DFT results

1. c-indium oxide, Zn(In), charge 0, spin 1/2, on the In site with 6 O at a mean 2.19 Å, about C2 symmetry, nucleus: In with 6 O at 2.17 to 2.22 Å, 4.69 Å from the atom with the most spin, mean of 2 alike: HSE06 hybrid DFT (remark: a lower, rearranged state exists) NQCC of ¹¹⁵In 156 MHz, EFG asymmetry parameter η 0.24, atomic spin population (Voronoi partitioning) 0.000 electrons
2. IGZO [P2/m], Co(Ga), Ga and Zn ordered in rows, charge +1, spin 3/2, about Cs symmetry, nucleus: In with 6 O at 2.15 to 2.31 Å, 3.68 Å from the atom with the most spin: HSE06 hybrid DFT (remark: the ground state is unsure) NQCC of ¹¹⁵In 228 MHz, EFG asymmetry parameter η 0.53, atomic spin population (Voronoi partitioning) 0.001 electrons, s-orbital spin population in the atom's PAW sphere 0.001 electrons, p-orbital spin population in the atom's PAW sphere 0.001 electrons